Crystal  Symmetry  Case  Method  Atomic volume [A^3/atom]
F4LiRh  Cmmm  -  Hartree-Fock+SOC  12
BaYF5  P4/mmm  -0.75% biaxial strain in the (001) plane  PBEsol  14
Ga2GeSe  I-42d  -  HSE06  24
Al5As6Ga  C222  -  rev-vdW-DF2  24